| Crystal | Theory | Remark | Rate per path of hopping along the step's foot (25 °C) [s⁻¹] | Rate per path of hopping along the step's foot (100 °C) [s⁻¹] | Rate per path of hopping along the step's foot (250 °C) [s⁻¹] | Rate per path of hopping along the step's foot (400 °C) [s⁻¹] |
|---|---|---|---|---|---|---|
| a single Hf adatom at a B step (with a triangular microfacet) of Ru(0001) | transition-state theory on RPBE with PBEsol's prefactor | the same calculation in r2SCAN+rVV10 missed its lab check on barriers | 1.2e+06 | 2e+07 | 5e+08 | 3e+09 |
| a single Mg adatom at a B step (with a triangular microfacet) of Au(111) | transition-state theory on r²SCAN+rVV10 | this method missed its lab check on barriers | 1.3e+09 | 6e+09 | 3.4e+10 | 8.9e+10 |
| single Nb adatom at a square-microfacet (A-type) step on the Co(0001) surface | transition-state theory on r²SCAN+rVV10 with RPBE's prefactor | this method missed its lab check on barriers | 7.3e+08 | 3.8e+09 | 2.5e+10 | 7.2e+10 |
| isolated Nb adatom at the B-type step (triangular microfacet) on Cu(111) | transition-state theory on PBEsol with r²SCAN+rVV10's prefactor | the same calculation in r2SCAN+rVV10 missed its lab check on barriers; the adatom is metastable, as it's lower once it enters or rearranges the surface; functionals disagree on its spin | 6.1e+07 | 4.9e+08 | 5.3e+09 | 2e+10 |
| single Cr adatom at a close-packed step of Pt(100) | transition-state theory on RPBE with r²SCAN+rVV10's prefactor | the same calculation in r2SCAN+rVV10 missed its lab check on barriers | 270 | 32000 | 7.2e+06 | 1.5e+08 |
| single W adatom at a close-packed step of Pd(100) | transition-state theory on r²SCAN+rVV10 with PBEsol's prefactor | this method missed its lab check on barriers; the adatom is metastable, as it's lower once it enters or rearranges the surface; the slab's magnetism may be an artefact | 3.1e-08 | 0.00033 | 13 | 4700 |
| isolated Pd adatom at the B-type step (triangular microfacet) on Rh(111) | transition-state theory on PBEsol | the same calculation in r2SCAN+rVV10 missed its lab check on barriers | 51 | 6800 | 1.8e+06 | 3.9e+07 |
| single Zr adatom at a close-packed step of Ag(100) | transition-state theory on RPBE with r²SCAN+rVV10's prefactor | the same calculation in r2SCAN+rVV10 missed its lab check on barriers; the adatom is metastable, as it's lower once it enters or rearranges the surface; functionals disagree on its spin | 6.6e+06 | 8.5e+07 | 1.6e+09 | 8e+09 |